r2SCAN+rVV10 gives gallium(II) telluride (space group R3m) an exfoliation energy per unit area of 14.8 meV Å⁻², a layer exfoliation energy (ΔE_exf) of 53 meV per atom and a monolayer E_vac − E_VBM of 5.53 eV.

r2SCAN+rVV10 predicts that Ba1 Mn1 P1 (space group P4/nmm) has an exfoliation energy per unit area of 55.8 meV Å⁻², a layer exfoliation energy (ΔE_exf) of 153 meV per atom, a N(E_F) of the monolayer of 0.87 per eV per atom, a monolayer work function of 2.93 eV and a vertical distance between the top and bottom atoms of a layer of 5.76 Å.

r2SCAN+rVV10 gives S5 Ta1 (space group P21/m) an exfoliation energy per unit area of 18.0 meV Å⁻², a layer exfoliation energy (ΔE_exf) of 61 meV per atom, a N(E_F) of the monolayer of 0.27 per eV per atom, a monolayer work function of 4.93 eV and a net moment μ_net of the free-standing layer of 0.12 μB per formula unit.

r2SCAN+rVV10 predicts that Ge1 Mn1 Se4 (space group P2/m) has an exfoliation energy per unit area of 18.6 meV Å⁻², a layer exfoliation energy (ΔE_exf) of 69 meV per atom, an E_exf (lower-energy stacking) of 20.2 meV Å⁻², a N(E_F) of the monolayer of 0.18 per eV per atom and a monolayer work function of 5.75 eV.

r2SCAN+rVV10 gives Br3 N1 Y2 (space group C2/m) an exfoliation energy per unit area of 14.5 meV Å⁻², a layer exfoliation energy (ΔE_exf) of 46 meV per atom, a monolayer E_vac − E_VBM of 6.25 eV and a 1L electron affinity of 3.98 eV.

r2SCAN+rVV10 predicts that Fe1 Te4 V1 (space group C2/m) has an exfoliation energy per unit area of 22.9 meV Å⁻², a layer exfoliation energy (ΔE_exf) of 92 meV per atom, a N(E_F) of the monolayer of 0.57 per eV per atom, a monolayer work function of 4.96 eV and a net moment μ_net of the free-standing layer of 3.88 μB per formula unit.

r2SCAN+rVV10 gives O8 P2 W1 (space group C2/m) an exfoliation energy per unit area of 17.7 meV Å⁻², a layer exfoliation energy (ΔE_exf) of 29 meV per atom, a monolayer E_vac − E_VBM of 8.50 eV and a 1L electron affinity of 5.90 eV.

r2SCAN+rVV10 gives Nb1 S1 Se2 (space group P21/m) an exfoliation energy per unit area of 25.5 meV Å⁻², a layer exfoliation energy (ΔE_exf) of 57 meV per atom, a N(E_F) of the monolayer of 0.27 per eV per atom, a monolayer work function of 4.77 eV and a vertical distance between the top and bottom atoms of a layer of 6.02 Å.

r2SCAN+rVV10 predicts that antimony oxysulfide (space group P4/nmm) has an exfoliation energy per unit area of 31.6 meV Å⁻², a layer exfoliation energy (ΔE_exf) of 46 meV per atom and a monolayer E_vac − E_VBM of 4.55 eV.

r2SCAN+U+rVV10 predicts that Be1 F6 In1 V1 (space group P1) has an exfoliation energy per unit area of 15.8 meV Å⁻², a layer exfoliation energy (ΔE_exf) of 40 meV per atom, an exfoliation energy E_exf with the layer frozen at its bulk geometry of 25.4 meV Å⁻² and an electrostatic potential step across the monolayer of 1.39 eV.

r2SCAN+U+rVV10 predicts that Br6 Cd2 Mn1 (space group P-31m) has an exfoliation energy per unit area of 12.4 meV Å⁻², a layer exfoliation energy (ΔE_exf) of 56 meV per atom, a monolayer E_vac − E_VBM of 7.21 eV and a 1L electron affinity of 3.53 eV.

r2SCAN+rVV10 gives C20H12FeN8Pd (space group P-1) an exfoliation energy per unit area of 34.8 meV Å⁻², a layer exfoliation energy (ΔE_exf) of 41 meV per atom, a monolayer E_vac − E_VBM of 3.33 eV and a 1L electron affinity of 1.91 eV.

r2SCAN+rVV10 predicts that O5 S1 Te1 (space group P-1) has an exfoliation energy per unit area of 36.5 meV Å⁻², a layer exfoliation energy (ΔE_exf) of 65 meV per atom, an exfoliation energy E_exf with the layer frozen at its bulk geometry of 58.4 meV Å⁻² and a monolayer E_vac − E_VBM of 8.18 eV.

r2SCAN+rVV10 gives H1 I1 S1 Zr1 (space group R3m) an exfoliation energy per unit area of 26.2 meV Å⁻², a layer exfoliation energy (ΔE_exf) of 75 meV per atom, an E_exf (lower-energy stacking) of 27.3 meV Å⁻² and an electrostatic potential step across the monolayer of 1.95 eV.

r2SCAN+rVV10 gives Ba8 Ir1 Rh2 (space group C2/m) an exfoliation energy per unit area of 35.1 meV Å⁻², a layer exfoliation energy (ΔE_exf) of 205 meV per atom, a N(E_F) of the monolayer of 1.01 per eV per atom, a monolayer work function of 2.54 eV and a vertical distance between the top and bottom atoms of a layer of 4.85 Å.

r2SCAN+rVV10 predicts that Mn1 Ni2 Te6 (space group C2/m) has an exfoliation energy per unit area of 27.0 meV Å⁻², a layer exfoliation energy (ΔE_exf) of 113 meV per atom, an E_exf (lower-energy stacking) of 28.4 meV Å⁻², a N(E_F) of the monolayer of 0.51 per eV per atom and a monolayer work function of 4.76 eV.

r2SCAN+rVV10 gives Cr2 Pd1 Te6 (space group P-31m) an exfoliation energy per unit area of 23.5 meV Å⁻², a layer exfoliation energy (ΔE_exf) of 105 meV per atom, an exfoliation energy E_exf with the layer frozen at its bulk geometry of 35.5 meV Å⁻², an E_exf (lower-energy stacking) of 23.7 meV Å⁻² and a N(E_F) of the monolayer of 0.27 per eV per atom.

r2SCAN+rVV10 predicts that Br2 Cl2 K1 Nb1 O1 (space group C2) has an exfoliation energy per unit area of 12.2 meV Å⁻², a layer exfoliation energy (ΔE_exf) of 51 meV per atom, an E_exf (lower-energy stacking) of 12.8 meV Å⁻², a monolayer E_vac − E_VBM of 7.66 eV and a 1L electron affinity of 5.36 eV.

r2SCAN+rVV10 gives CmTeI (space group Pmmn) an exfoliation energy per unit area of 13.5 meV Å⁻², a layer exfoliation energy (ΔE_exf) of 62 meV per atom and a monolayer E_vac − E_VBM of 6.01 eV.

r2SCAN+rVV10 predicts that InSnF3 (space group Cmcm) has an exfoliation energy per unit area of 18.6 meV Å⁻², a layer exfoliation energy (ΔE_exf) of 49 meV per atom, a monolayer E_vac − E_VBM of 5.46 eV and a 1L electron affinity of 2.25 eV.

r2SCAN+rVV10 predicts that Fe1 Mn1 Ni1 S3 (space group P21/m) has an exfoliation energy per unit area of 21.8 meV Å⁻², a layer exfoliation energy (ΔE_exf) of 67 meV per atom, a monolayer E_vac − E_VBM of 5.31 eV and a 1L electron affinity of 5.20 eV.

r2SCAN+rVV10 predicts that As1 Pd1 Se4 (space group P2/m) has an exfoliation energy per unit area of 24.1 meV Å⁻², a layer exfoliation energy (ΔE_exf) of 91 meV per atom, an E_exf (lower-energy stacking) of 24.7 meV Å⁻², a N(E_F) of the monolayer of 0.43 per eV per atom and a monolayer work function of 5.28 eV.

r2SCAN+rVV10 gives Ge1 Se1 Te3 Zr1 (space group Cmc21) an exfoliation energy per unit area of 23.6 meV Å⁻², a layer exfoliation energy (ΔE_exf) of 85 meV per atom and a monolayer E_vac − E_VBM of 4.92 eV.

r2SCAN+rVV10 predicts that Nb2 Ni1 S4 Se2 (space group C2/m) has an exfoliation energy per unit area of 22.1 meV Å⁻², a layer exfoliation energy (ΔE_exf) of 73 meV per atom, a N(E_F) of the monolayer of 0.17 per eV per atom, an energy overlap between the valence and conduction bands of a single layer of 0.52 eV and a monolayer work function of 5.71 eV.

r2SCAN+rVV10 predicts that zinc citrate dihydrate (space group P-1) has an exfoliation energy per unit area of 18.5 meV Å⁻², a layer exfoliation energy (ΔE_exf) of 25 meV per atom, a monolayer E_vac − E_VBM of 6.69 eV and a 1L electron affinity of 1.65 eV.

r2SCAN+rVV10 predicts that Ge1 Rh1 S3 (space group C2/m) has an exfoliation energy per unit area of 17.3 meV Å⁻², a layer exfoliation energy (ΔE_exf) of 36 meV per atom, a monolayer E_vac − E_VBM of 5.35 eV, a 1L electron affinity of 4.67 eV and a vertical distance between the top and bottom atoms of a layer of 8.28 Å.

r2SCAN+rVV10 gives Ni2PtTe6 (space group C2/m) an exfoliation energy per unit area of 33.9 meV Å⁻², a layer exfoliation energy (ΔE_exf) of 150 meV per atom, a monolayer work function of 4.53 eV, a vertical distance between the top and bottom atoms of a layer of 2.82 Å and a repeat distance per layer in the bulk of 5.29 Å.

r2SCAN+rVV10 gives C16H22Fe3N2O20P4 (space group P-1) an exfoliation energy per unit area of 23.2 meV Å⁻², a layer exfoliation energy (ΔE_exf) of 32 meV per atom, a monolayer E_vac − E_VBM of 3.02 eV and a 1L electron affinity of 2.93 eV.

r2SCAN+rVV10 gives NaBC6H3F5 (space group P21) an exfoliation energy per unit area of 11.8 meV Å⁻², a layer exfoliation energy (ΔE_exf) of 10 meV per atom, a monolayer E_vac − E_VBM of 6.90 eV and a 1L electron affinity of 2.64 eV.

r2SCAN+rVV10 gives lead zirconium oxide (space group R-3) an exfoliation energy per unit area of 20.0 meV Å⁻², a layer exfoliation energy (ΔE_exf) of 54 meV per atom and a monolayer E_vac − E_VBM of 5.35 eV.

r2SCAN+rVV10 predicts that F3 In1 Mg1 (space group C2/m) has an exfoliation energy per unit area of 18.0 meV Å⁻², a layer exfoliation energy (ΔE_exf) of 34 meV per atom, a monolayer E_vac − E_VBM of 5.74 eV and a 1L electron affinity of 2.38 eV.

r2SCAN+rVV10 gives H2 O6 P2 Th1 (space group P-3m1) an exfoliation energy per unit area of 16.3 meV Å⁻², a layer exfoliation energy (ΔE_exf) of 44 meV per atom, a monolayer E_vac − E_VBM of 7.05 eV and a 1L electron affinity of 1.18 eV.